First-principles data

| Crystal | Symmetry | Case | Functional | Remark | Substitution energy [eV] |
|---|---|---|---|---|---|
| ZrS | I41md | Mo substituting for Zr, 1 in 18 | DFT-PBEsol | - | 3.21 |
| WMo2S5Te | P3m1 | As substituting for Te, 1 in 7 | vdW-DF2 | doubtful: it includes the strain energy of another functional's geometry | -0.02 |
| rhombohedral Al4C3 | - | As on the C site (As_C) (5-fold site), 1 in every 27 substituted | r²SCAN+rVV10 | - | 3.13 |
| CsTaP2O8 | C2/m | N substituting for O (site 2 of 3), 1 in 24 | hybrid DFT (HSE06) | doubtful: it includes the strain energy of another functional's geometry | 5.50 |
| tetragonal TiNb3C2N2 | #139 | Hf on the Nb site (Hf_Nb) (next to 2 C and 4 N), 1 in every 12 substituted | MS0 | doubtful: it includes the strain energy of another functional's geometry | -1.51 |
| zinc-blende AlSb | - | Hg on the Al site (Hg_Al), 1 in every 27 substituted | AM05 | doubtful: it includes the strain energy of another functional's geometry | 0.83 |
| tetragonal BaLaCuO4 | #107 | Cd on the Cu site (Cd_Cu), 1 in every 5 substituted | hybrid DFT (HSE06) | doubtful: it includes the strain energy of another functional's geometry | -1.02 |
| stannite Cu2CdSnSe4 | #121 | S on the Se site (S_Se), 1 in every 16 substituted | SevenNet-0 (machine-learned potential) | - | -0.05 |
| Hf4FeP | P4/mcc | C substituting for P, 1 in 4 | PET-MAD-S 1.6 (machine-learned potential) | - | 2.82 |
| Hf3Ti2N5 | I4/mmm | Ta substituting for Hf (site 2 of 2), 1 in 15 | r²SCAN+rVV10 | doubtful: it includes the strain energy of another functional's geometry | 1.55 |
| cubic AgBC4N4 | #215 | Au on the B site (Au_B), 1 in every 4 substituted | DFT-PBEsol | - | 3.37 |
| orthorhombic RhPtGe2 | #31 | Co on the Rh site (Co_Rh), 1 in every 8 substituted | hybrid DFT (HSE06) | - | 1.75 |
| cubic Au | #225 | As at a substitutional site (As_Au), 1 in every 27 substituted | DFT (r2SCAN) | - | 0.75 |
| ZrSbSe | C2/m | Mo substituting for Sb, 1 in 10 | DFT (r2SCAN) | - | 3.20 |
| monoclinic Y6Sb5Se | #12 | As on the Sb site (As_Sb) (site 2 of 3), 1 in every 15 substituted | PET-OMat-S (machine-learned potential) | - | -0.70 |
| hexagonal Ni2AgIn | #187 | Hg on the Ag site (Hg_Ag) (site 2 of 3), 1 in every 9 substituted | MACE-MPA-0 (machine-learned potential) | - | -0.26 |
| Cu2BiO4 | C2/c | Sn substituting for Bi, 1 in 4 | DFT (r2SCAN) | - | -1.28 |
| In7P3As4 | R3 | Sn substituting for As (site 2 of 2), 1 in 8 | DFT-PBEsol | doubtful | 1.37 |
| monoclinic Li2GeZrSe4 | #10 | P on the Se site (P_Se) (next to 1 Ge, 3 Li and 2 Zr), 1 in every 16 substituted | BLYP | doubtful: it includes the strain energy of another functional's geometry | 1.58 |
| chalcopyrite CuInS2 | #122 | Br on the S site (Br_S), 1 in every 16 substituted | PET-OMat-S (machine-learned potential) | - | 0.58 |
| tetragonal Y2AgZn3Ga4 | #115 | In on the Zn site (In_Zn) (4-fold site), 1 in every 12 substituted | hybrid DFT (HSE06) | - | -0.04 |
| tetragonal CoPdP | #129 | Ni on the Co site (Ni_Co), 1 in every 8 substituted | DFT-PBEsol | - | 0.42 |
| GeAsSe | - | Si on the As site (Si_As) in a sheet, 1 in every 12 substituted | DFT (LDA) | doubtful: it includes the strain energy of another functional's geometry | 0.88 |
| cubic perovskite BaZrO3 | - | Mg on the Ba site (Mg_Ba), 1 in every 8 substituted | hybrid DFT (HSE06) | doubtful: it includes the strain energy of another functional's geometry | 2.60 |